Calculated properties

Formula	Space group	expt.	Theory	Result
Lu4N2S2Se	C2/m	-	DFT-r2SCAN	energy of formation -2.15 eV/atom
Hg2GeSiAs4	I-4	-	DFT-r2SCAN	lattice constant a 5.940 Å; lattice constant c 11.21 Å; density 6.727 g/cm³; mean distance to the nearest neighbour 2.452 Å
Hf<sub>2</sub>As<sub>3</sub>S	P4mm, #99	-	DFT-r2SCAN	energy of formation -1.02 eV/atom
CsSiO6I	P312	-	SevenNet-0 (machine-learned potential)	elastic constant C44 9.89 GPa; Poisson's ratio (Hill average) 0.290; longitudinal speed of sound in a polycrystal 4.523 km/s; transverse speed of sound in a polycrystal 2.458 km/s; elastic Debye temperature 321.1 K
ZnHgCdTe<sub>3</sub>	Pmm2, #25	-	PET-OMat-S (machine-learned potential)	bulk modulus 36 GPa
CrN	P-6m2, #187	CrN (B1-NaCl, Fm-3m): Young's modulus = 400 GPa	DFT-PBEsol	density of states within about 0.2 eV of the Fermi level 0.664 states/eV per atom; mean Fermi velocity 3.467 10⁵ m/s; shear modulus (Hill average) 255.6 GPa; Young's modulus (Hill average) 630.0 GPa; elastic constant C11 740.0 GPa; elastic constant C12 188.6 GPa
ZnSc<sub>2</sub>GeN<sub>4</sub>	I-4, #82	-	r2SCAN+D3(BJ)-ATM	mean electronic relative permittivity 6.073; long-wavelength refractive index (mean over directions) 2.464; birefringence (extraordinary less ordinary index) -0.004
ZnNiCa	Imma, #74	-	PET-OMat-S (machine-learned potential)	bulk modulus 65 GPa